PBEsol ΔSCF on r2SCAN+rVV10 geometries run on clean Co(0001) surface, C atom (bonded to 2 H, C and S) of intact adsorbed BuSH, surface coverage 1.19 nm⁻² (remark: not checked against measurements; at best metastable, as a reacted form is lower) finished: core-level C 1s binding-energy shift (relative to C bonded to 2 H, C and S in gaseous BuSH, after adding the adsorbate-free surface's work function) = -1.21 eV
DFT-PBEsol run on perovskite BaTiO3 with 1 Al for Ti and 1 interstitial H in 8 formula units, lowest arrangement found, stress-free, space group P1, pseudocubic axes a ≤ b ≤ c (remark: not checked against measurements) finished: lattice parameter along the a axis = 3.940 Å, length of lattice vector b = 4.003 Å, unit cell parameter c = 4.016 Å, V/Z = 63.35 Å3, average bond angle at anions shared by neighboring octahedra = 173.6 °, max. cell-angle deviation from 90° = 0.3 °
RPBE run on oxygen vacancy (V_O) in the vicinity of the SiO2/Si(110) interface, 2.6 Å into the amorphous SiO2 from interface 1, total charge 0, reaction: Si-Si + H2 → Si-H + H-Si (remark: one path at one site in one model; may include a change elsewhere in the stack; not checked against measurements) finished: initial-state energy relative to the isolated neutral site and gas-phase H2 = 0.32 eV, saddle-point energy relative to the neutral site and H2 at infinite separation = 2.52 eV, relative energy of the final state (zero: separated neutral site and H2 gas molecule) = -0.06 eV
DFT-HSE06 run on m-zirconium oxide, complex formed by Mg at the Zr position and F at the O position, charge 0, spin 1/2, on the O site with 3 Zr at a mean 2.09 Å, about C1 symmetry, nucleus: F with 1 Mg at 2.06 Å and 2 Zr at 2.16 to 2.26 Å, part of the defect, 2.74 Å from the atom with the most spin (remark: this charge is never the stable one; in a test radical the isotropic part was over 25% off the all-electron value) finished: ¹⁹F isotropic hfc constant = 4.12 MHz, anisotropic hf coupling A_aniso of ¹⁹F (A∥ = A_iso + 2A_aniso) = 6.57 MHz